Calculated properties

Q: What does DD-r²SCANH with spin-orbit coupling give for RbAuSe (space group No. 63)?
A: The DD-r²SCANH E_g(min. direct) − E_g(fundamental) is 0.33 eV.

Q: What does DD-r²SCANH with spin-orbit coupling give for Hg2(CN2)Cl2 (space group No. 14)?
A: The DD-r²SCANH E_g(min. direct) − E_g(fundamental) is 0.00 eV.

Task: estimate the DD-r²SCANH result for NdTiNbO6 (space group No. 14) (remark: 4f levels left out).
Answer: DD-r²SCANH E_g(min. direct) − E_g(fundamental) 0.01 eV

Q: What does DD-r²SCANH with spin-orbit coupling give for BiHfSbO6 (space group No. 149)?
A: The DD-r²SCANH E_g(min. direct) − E_g(fundamental) is 0.26 eV.

Q: What does DD-r²SCANH with spin-orbit coupling give for Tl3VO4 (space group P63)?
A: The DD-r²SCANH E_g(min. direct) − E_g(fundamental) is 0.38 eV.

Q: What does DD-r²SCANH with spin-orbit coupling give for CsSnI2Cl (space group Pmc21)?
A: The DD-r²SCANH E_g(min. direct) − E_g(fundamental) is 0.00 eV.

Task: estimate the DD-r²SCANH with spin-orbit coupling result for AgCdScI6 (space group P312).
Answer: DD-r²SCANH E_g(min. direct) − E_g(fundamental) 0.50 eV

Q: What does DD-r²SCANH with spin-orbit coupling give for Li2Pb2Te3 (space group No. 166)?
A: The DD-r²SCANH E_g(min. direct) − E_g(fundamental) is 0.00 eV.

Q: What does DD-r²SCANH with spin-orbit coupling give for Ca4YO(BO3)3 (space group Cm)?
A: The DD-r²SCANH E_g(min. direct) − E_g(fundamental) is 0.00 eV.

Q: What does DD-r²SCANH with spin-orbit coupling give for CsBr4Cl (space group No. 63)?
A: The DD-r²SCANH E_g(min. direct) − E_g(fundamental) is 0.33 eV.

Task: estimate the DD-r²SCANH with spin-orbit coupling result for Na2TlAgF6 (space group No. 146).
Answer: DD-r²SCANH E_g(min. direct) − E_g(fundamental) 0.07 eV

Task: estimate the DD-r²SCANH with spin-orbit coupling result for dolomite-type Mg0.5Cd0.5CO3.
Answer: DD-r²SCANH E_g(min. direct) − E_g(fundamental) 0.77 eV